Calculated properties

formula; system; functional; remark; result
amorphous Si3N4 with 4.3 NH2 and 4.3 NH per nm²; "reaction N-H* + MoO2Cl2 → N-MoO2Cl* + HCl at a full inhibitor layer of butylamine (bound by BuNH2 → C4H11N*; 1.7 per nm²), 1.16 nm² cell"; r²SCAN+rVV10; "an unconfirmed saddle; one patch of a glass that a learned potential made; the slab has a lower form"; "interatomic distance between the reacting molybdenum and nitrogen atoms at the transition state 2.31 angstrom; interatomic distance between the reacting nitrogen and hydrogen atoms at the transition state 1.02 angstrom; interatomic distance between the reacting molybdenum and chlorine atoms at the transition state 2.90 angstrom; interatomic distance between the reacting hydrogen and chlorine atoms at the transition state 2.42 angstrom"
a single Ru adatom at a close-packed step of Mo(110); -; RPBE; the same calculation in r2SCAN+rVV10 missed its lab check on barriers; "diffusion barrier for hops on the terrace above the step 0.748 eV; hopping activation energy along the base of the step 0.580 eV; step-descent barrier by hopping, from the upper step edge 1.226 eV; step-edge (Ehrlich–Schwoebel) barrier for interlayer hopping, descent saddle minus terrace saddle 0.813 eV; step-edge exchange barrier for downward transport, referenced to the adatom at the upper edge 0.990 eV; ΔE_ES for the exchange mechanism, E_TS(descent) − E_TS(terrace) 0.576 eV"
amorphous InGaZnO4 of low density (5.53 g/cm³); "In atom (bonded to 5 O; to 6 O without the defect; 3.66 Å from the defect) at an O vacancy holding two H (charge 0; as two H on metals; the missing O was bonded to 2 In and 2 Zn; nearest metals In at 2.0 Å, Zn at 2.2 Å, In at 2.3 Å, Zn at 2.5 Å and Zn at 3.5 Å)"; LAK on r²SCAN geometries; "such values missed their lab check, which had only other elements; a learned potential made the glass"; ¹¹⁵In quadrupolar coupling constant C_Q -283 MHz
Sb adatom on Cu(111); not reacted with the substrate; DFT (PBEsol); the same calculation in r2SCAN+rVV10 missed its lab check; adatom binding energy E_b, free-atom reference (positive = bound) 3.50 eV
electron-attachment-induced fragmentation of vapor-phase SrCl2 into SrCl⁻ and neutral Cl; -; r²SCAN-D4//ωB97X-D3(BJ); not checked against measurements; 0 K thermochemical limit for the reaction 3.92 eV
unsupported 8-cation-layer (010) slab cleaved from ferroelectric o-Hf0.5Zr0.5O2 (Pca21); polar axis c, Hf and Zr in alternate planes, in-plane lattice relaxed, with areas as cut, bare; r²SCAN+rVV10; this method missed its lab check; "expansion (+) or contraction (−) of the 1–2 cation layer spacing relative to bulk (numbering starts at the outermost layer, both faces averaged) -3.5 %; expansion (+) or contraction (−) of the 2–3 cation layer spacing relative to bulk (numbering starts at the outermost layer, both faces averaged) 0.2 %; expansion (+) or contraction (−) of the 3–4 cation layer spacing relative to bulk (numbering starts at the outermost layer, both faces averaged) -0.5 %; expansion (+) or contraction (−) of the 4–5 cation layer spacing relative to bulk (numbering starts at the outermost layer, both faces averaged) 0.0 %"
α-GaN; arsenic at the gallium position, charge +1, spin 1/2, about C3v symmetry, nucleus: Ga with 4 N at 1.93 to 1.94 Å, 1.93 Å from the atom with the most spin, mean of 3 alike; HSE06 hybrid DFT; "this charge is never the stable one; the isotropic part lacks core polarization"; "⁶⁹Ga principal hyperfine coupling constant (smallest in magnitude) -32.0 MHz; middle principal value of A(⁶⁹Ga) by magnitude -36.7 MHz; largest-magnitude principal value of the ⁶⁹Ga hyperfine tensor -37.5 MHz"
vacant O site in amorphous In–Ga–Zn oxide (In:Ga:Zn = 2:1:2); 161-atom model no. 2, E_F = E_CBM, chemical potential from ½O2; DD-PBE0; "a learned potential made the glass; not checked against measurements"; "lowest defect formation energy over all sites, charge state +2 2.51 eV; lowest defect formation energy over all sites, charge state 0 2.11 eV"